Calculated properties

Within RPBE//r²SCAN+rVV10, initially bare Rh(111), after adsorbing 16.1 H per nm² (0.75 nm² cell) (remark: r2SCAN+rVV10 missed its lab check on level shifts; r2SCAN+rVV10's magnetism here may be an artefact) is found to have a work function Φ of 5.00 eV and a shift in work function (ΔΦ) caused by the surface modification of 0.01 eV.
Within optB88-vdW//rev-vdW-DF2, CH/t-WSi₂(112) (Si-terminated) (remark: the same calculation in rev-vdW-DF2 missed its lab check; the surface itself rearranges) is found to have an E_form using CH₄ gas and H₂ gas as references of 0.75 eV.